First-principles data

crystal	symmetry	system	functional	remark	result
gas-phase dissociative ionization e⁻ + TeCl(NEtMe) → TeCl + NEtMe⁺ (rearranged) + 2 e⁻	-	-	B2GP-PLYP-D3(BJ)//ωB97X-D3(BJ)	not checked against measurements	thermochemical threshold Eth(0 K) 7.17 eV
elementary step Ru(CO)* + * → Ru* + CO* on Ru(10-11)	-	-	r2SCAN+rVV10//rev-vdW-DF2	the same calculation in rev-vdW-DF2 missed its lab check	reaction barrier measured from the adsorbed reactant 0.20 eV
Cu→Ru substitution (Cu in place of Ru) at the Σ3 (112)[1-10] symmetric tilt GB in CsCl-structure RuAl	-	solute concentration at the boundary of 1 atom/0.87 nm²	RPBE	not checked against measurements	change in ideal work of separation per segregant atom, Rice-Wang thermodynamic model, segregant at its most favourable site on either fracture surface (negative if embrittling) -0.86 eV
the reaction MoO2Cl2* + Al* → MoO2Cl* + AlCl* on Mo(110)	-	-	r2SCAN+rVV10//rev-vdW-DF2	this method puts whole depositions too far uphill	ΔrE for separately adsorbed species -0.06 eV
fluorinated (-111) facet of m-HfO2 (θ_F = 18.3 nm⁻²)	-	surface Hf atom (bonded to 4 F and 4 O; 2.2 Å below the adsorbate-free surface's top heavy atom) beside intact adsorbed EtSH, surface coverage 0.76 nm⁻²	PBEsol ΔSCF on r2SCAN+rVV10 geometries	its lab check passed, but had no case like this; the surface is metastable, as it has a lower form; its calibration, in a metal, may not carry over; a bond of the surface opens; less sure for a transition metal in a compound	Hf 4f7/2 XPS peak position on a binding-energy scale zeroed at the adsorbate-free surface's vacuum level and calibrated with one measured line 24.21 eV
β-NbPt3	-	r2SCAN-optimized geometry with lattice parameters a < b < c	r2SCAN + Boltzmann transport with a constant mean free path	this method missed its lab check; the mean Hall coefficient's sign depends on the scattering that is assumed; so anisotropic that a polycrystal's value can lie far from the mean	ordinary RH at 295 K (low-field limit, directional average, negative if electron-like) -3.94 ×10⁻¹⁰ m³/C
low-density a-InGaZnO4 (ρ = 5.53 g/cm³)	-	O atom (bonded to 2 Ga and 1 Zn; 2.80 Å from the defect) at an O vacancy holding one H (charge -1; as H on metal; the missing O was bonded to 3 In and 1 Ga; nearest metals Ga at 2.0 Å, In at 2.2 Å, In at 2.3 Å, In at 2.7 Å and In at 3.0 Å)	LAK on r2SCAN geometries	such values missed their lab check; a learned potential made the glass; metals trap two of the electrons, and in HSE06 such forms are almost never as stable as charge +1	C_Q (e²qQ/h) of ¹⁷O 4.55 MHz
β-Ga2O3	C2/m	Ge on Ga's site next to a vacancy of Ga, in its lowest form at each charge	DFT (r2SCAN)	not checked against measurements	Ω_rel at q = 0 -6.5 Å³
the gas-phase reaction SnBr4 + H2S → SnBr3(SH) + HBr	-	-	ωB97M(2)//PBE0-D3(BJ)	not checked against measurements	reaction enthalpy at 298 K 35.7 kJ/mol
elementary step CCHCHCC* → CHCHCC* + C* on the Mo/N termination of β-Mo2N(001)	-	-	rev-vdW-DF2	this method missed its lab check	reaction barrier measured from the adsorbed reactant 0.80 eV
adsorbed Mo(C6H6)2 on β-Si3N4(0001) with surface densities of 6.0 nm⁻² NH2 and 6.0 nm⁻² NH	-	intact molecule, surface coverage 0.67 nm^-2	RPBE-D3//r2SCAN+rVV10	not checked against measurements	adsorption energy (negative if bound) -0.62 eV
monoclinic HfO2(001) between TaN(001) electrodes	-	model's only O atom bonded to two Hf in the monoclinic HfO2(001) in a stack	PBEsol on r2SCAN geometries	atoms' shifts narrowly missed their lab check; one small model of the interface; the stack has a lower, rebuilt form; the shift's zero is unsure by a few tenths of an eV	initial-state O 1s binding-energy shift (relative to the mean line 3 to 5.5 Å from the metal in the monoclinic HfO2(001)) -0.76 eV
oxygen vacancy (V_O) close to the interface between amorphous Al2O3 and amorphous In3GaZn2O8	-	0.4 angstroms inside the In3GaZn2O8 (amorphous) from interface 1	TASK	one site in one model; the glass itself may hold the carrier; a lower structure may be missing; the same calculation in HSE06 missed its lab check	ε(+2/0) − E_VBM, a-In3GaZn2O8 2.05 eV
surface reaction RhCl(CO)2* + H* ⟶ Rh(CO)2* + HCl* on the Rh(111) slab	-	-	harmonic transition-state theory on rev-vdW-DF2	this method missed its lab check on barriers; no saddle, and the path may rise further	common logarithm of the rate constant of the forward reaction in s⁻¹ per site, at 200 °C and unit coverages -2.5; common logarithm of the rate constant of the forward reaction in s⁻¹ per site, at 300 °C and unit coverages 0.7; common logarithm of the rate constant of the forward reaction in s⁻¹ per site, at 400 °C and unit coverages 2.9; log₁₀(k_−1/s⁻¹), reverse step, per site with θ = 1 for each reacting adsorbate, T = 300 °C 10.6
hydroxyl-terminated α-Al2O3(0001) (15.3 μ-OH/nm²)	-	band of the symmetric Al-O stretch of O bonded to two Al and Hf (mixed with the Hf-O stretch of O bonded to two Al and Hf; skeletal bend at Al bonded to six O; one mode per cell) at the reacting site after the step O-H* + Hf(OMe)4 → O-Hf(OMe)3* + MeOH, slab model with a cell area of 1.4 nm²	r2SCAN+rVV10	the product may have lower forms	average length of the stretching bonds 1.798 Å; bond-projected interatomic force constant in Cartesian coordinates 10.4 eV/Å²
an adlayer of C2H5 on Al-terminated γ-TiAl(110)	-	1.37 nm² cell	r2SCAN+rVV10//rev-vdW-DF2	not checked against measurements; the surface itself rearranges; at best metastable in rev-vdW-DF2; may be far too high, as forms that rebuild the surface were set aside; the slab's lower magnetic state isn't used	average formation energy per adsorbate with respect to CH4 and H2 gases, 9.5 adsorbates/nm² 1.95 eV
tetragonal Ti2N (dititanium nitride)	P4_2/mnm	Li dopant on a Ti site (Li_Ti)	DFT (r2SCAN)	-	Li magnetic moment 0.0 Bohr magnetons; trace of the relaxation volume tensor -1.3 Å³; minimum Li-N distance 2.04 Å
clean (110) surface of NiAl	-	F atom (bonded to Al of the surface) of reacted hexafluorobutadiene (split into 2 × F (on Al) and C4F4 (on Al and Ni)), surface coverage 1.08 nm⁻²	RPBE ΔSCF on r2SCAN+rVV10 geometries	its lab check passed, but had no case like this; other products may be lower	BE(F 1s) relative to the Fermi edge with single-line experimental calibration 683.31 eV
amorphous SiO2 with 4.1 OH/nm²	-	dicarbonyl(cyclopentadienyl)(ethyl)ruthenium adsorbed on a full inhibitor layer of (dimethylamino)trimethylsilane (bound by SiMe3(NMe2) + H* → SiC3H9* + C2H7N; 2.8 per nm²), less one molecule per cell,, lateral cell area 1.45 nm², under 10 Pa of gas	transition-state theory on optB88-vdW//r2SCAN+rVV10	not checked against measurements; one patch of a glass that a learned potential made; the slab has a lower form; with estimated vibrations	log10(equilibrium coverage) of the molecularly adsorbed species at 250 °C, as a fraction of sites and with reactions neglected -5.7
third transition state in the aqueous cleavage of the Ge-Ge bond of Ge(GeH3)F2-GeH3 (a cluster model of germanium) by F⁻	-	3 further explicit waters, etchant at 1 mol/L, associative path; at this point: Ge-Ge breaks	ωB97M-V/SMD//B3LYP-D4	-	Wiberg bond order between the central Ge and the leaving Ge 0.17; central Ge atomic charge (IAO) 1.40 e; intrinsic atomic orbital (IAO) charge of the departing germanium -0.36 e
gas-phase reaction Nb(OEt)5 + H2O → Nb(OH)(OEt)4 + EtOH	-	-	transition-state theory on r2SCAN-D4//PBE0-D3(BJ)	not checked against measurements; the saddle lies below the separated products; the reactants first form a complex; the barrier from the reactants' complex may be much higher	log10 of the rate per molecule in s⁻¹ at a co-reactant partial pressure of 100 Pa and 200 °C 4.2; log10 of the rate per molecule in s⁻¹ at a co-reactant partial pressure of 100 Pa and 300 °C 3.8; log10 of the rate per molecule in s⁻¹ at a co-reactant partial pressure of 100 Pa and 400 °C 3.5
Cu-for-Ta substitution in amorphous Ta50Si20N30	-	averaged over sites	RPBE on r2SCAN geometries	not checked against measurements; a learned potential made the glass	site-substitution energy against elemental bulk Cu and Ta 1.53 eV
N occupying the oxygen site in amorphous 1:4:1 In-Ga-Zn oxide	-	3-fold O site, pre-defect bonds to Ga of 1.80/1.81/2.03 Å	DD-PBE0	a learned potential made the glass; not checked against measurements, and a related check on crystals missed; one site in one model; includes a lasting rearrangement of the glass	Ec − ε(+1/-1) 1.09 eV; ε(+1/-1) − Ev 2.87 eV
ZrO2, tetragonal, S.G. P42/nmc, cation sites 3.12% Sr and 6.25% Ta	-	zero external stress, random alloy modelled by one Zr29Ta2SrO64 SQS	DFT (r2SCAN)	not checked against measurements; the tetragonal cell is distorted, and is tetragonal only on average	shortest pseudocubic lattice parameter 5.103 Å; bpc (apc ≤ bpc ≤ cpc) 5.111 Å; longest pseudocubic lattice parameter 5.243 Å
a-InGaZnO (In:Ga:Zn = 1:2:1)	-	O atom (bonded to 3 In; 2.97 Å from the defect) at an O vacancy holding one H (charge +1; as H on metal; the missing O was bonded to 1 In, 2 Ga and 1 Zn; nearest metals Ga at 1.8 Å, Ga at 2.1 Å, In at 2.2 Å, Zn at 2.4 Å and Zn at 3.6 Å)	DFT (r2SCAN)	such values missed their lab check; a learned potential made the glass	C_Q (e²qQ/h) of ¹⁷O 5.83 MHz; EFG asymmetry parameter η 0.15
amorphous In-Ga-Zn oxide (In:Ga:Zn = 3:1:2)	-	In atom (bonded to 5 O and 1 H; to 5 O without the defect; 1.81 Å from the defect) at interstitial H (charge -1; as H on metal; nearest metals Zn at 1.8 Å, In at 1.8 Å, Ga at 2.3 Å, Zn at 2.6 Å and In at 3.5 Å)	DFT (r2SCAN)	not checked against measurements; a learned potential made the glass; usually not the lowest form at this charge; without the cell's charged background, about 0.2 eV higher per unit of positive charge; with the core hole its sign may differ	initial-state In 1s core-level binding energy shift relative to the In average in the defect-free film -0.33 eV; initial-state ΔBE(In 1s) vs. the same atom without the defect -0.20 eV
gas-phase dissociation Cu(NEt2)⁻ → Cu + NEt2⁻	-	-	ωB97M-V//ωB97X-D3(BJ)	not checked against measurements	ΔE of dissociation at 0 K 2.06 eV
loss of C2H5* from Zn(C2H5)* to leave Zn* on the Cu(111) facet	-	-	harmonic transition-state theory on RPBE//rev-vdW-DF2	-	log10 of the forward rate constant in s⁻¹ at 200 °C -1.8; log10 of the forward rate constant in s⁻¹ at 300 °C 0.6; log10 of the forward rate constant in s⁻¹ at 400 °C 2.3; log₁₀(k_−1/s⁻¹), reverse step, per site with θ = 1 for each reacting adsorbate, T = 300 °C 9.8
GaN (gallium nitride)	-	N-P pair (N_i–P_N), ground-state configuration in each charge state	DD-r2SCAN	not checked against measurements	Ω_rel at q = 0 21.5 Å³; formation energy sensitivity to equibiaxial tensile strain in the (001) plane for the defect with charge 0, ∂E_form/∂ε -443 meV/%; rate of change of the formation energy with uniaxial-stress tensile strain along [100], q = 0, lowest value over orientations -184 meV/%; strain derivative of the defect formation energy for uniaxial stress along [100] (tensile strain positive), charge state 0, maximum over defect orientations -80 meV/%
p(2×2)-O/Ir(111) (0.25 ML, fcc hollow)	-	C atom (bonded to O, and to Ir of the surface) of intact adsorbed Mo(CO)6, surface coverage 0.98 nm⁻²	RPBE ΔSCF on r2SCAN+rVV10 geometries	its lab check passed, but had no case like this; partly dissociated, with a bond stretched by over 18%; at best metastable, as a reacted form is lower; a bond of the surface opens	BE(C 1s) relative to the Fermi edge with single-line experimental calibration 285.95 eV
the reaction CH2C* → CHC* + H* on Si/Ti-terminated Ti5Si3(0001)	-	-	r2SCAN+rVV10//rev-vdW-DF2	not checked against measurements; run without spin, with rev-vdW-DF2's change with spin added; the program warned about an electronic state	ΔrE for separately adsorbed species -1.88 eV
a-InGaZnO (In:Ga:Zn = 1:3:2)	-	Zn atom (bonded to 4 O and 1 H; to 4 O without the defect; 2.05 Å from the defect) at interstitial H (charge -1; as H on metal; nearest metals Ga at 1.6 Å, Zn at 2.0 Å, Ga at 2.6 Å, Ga at 2.9 Å and Ga at 3.0 Å)	DFT (r2SCAN)	not checked against measurements; a learned potential made the glass; usually not the lowest form at this charge; without the cell's charged background, about 0.2 eV higher per unit of positive charge; with the core hole its sign may differ	initial-state Zn 1s core-level binding energy shift relative to the Zn average in the defect-free film -0.26 eV; initial-state ΔBE(Zn 1s) vs. the same atom without the defect 0.10 eV